First-principles data

crystal & case & method & interatomic separation r(Mn-N) for the 3 N atoms closest to Mn [Å] & Mn–N stretching force constant for the 3 nearest N neighbors [eV/Å²] & separation between manganese and its 4th closest neighboring nitrogen atom [Å] & Mn–N stretching force constant for the 4th nearest N atom [eV/Å²] \\
\hline
wurtzite aluminum nitride & manganese-on-aluminum substitution, q = -1, 5 unpaired spins & PBEsol & 2.03 & 6.8 & 2.04 & 5.6 \\